DFT results

* Ti2NbAu in Fm-3m: GGA-PBEsol DOS within ~0.2 eV of EF 0.639 states/eV per atom, Fermi velocity averaged over the Fermi surface 2.933 10⁵ m/s, Voigt–Reuss–Hill shear modulus 66.68 GPa, Hill-averaged Young's modulus 176.2 GPa, stiffness matrix element C11 258.0 GPa, stiffness matrix element C12 117.4 GPa
* PtCd3 in P4/mmm: TPSS DOS within ~0.2 eV of EF 0.326 states/eV per atom